DFT results

r2SCAN on r2SCAN+rVV10 geometries run on F/a-HfO₂ at 6.7 F atoms nm⁻², intact adsorbed SiHMe3, surface concentration Γ = 0.84 nm⁻² (remark: one small patch, and a learned potential made the glass; the surface is metastable, as it has a lower form) finished: shift of the vacuum level by the adsorbate (relative to the adsorbate-free surface) = -0.63 eV